[r²SCAN+rVV10] monoclinic GaPuCl5 in C2/c: magnetization M = 0.00 μB per atom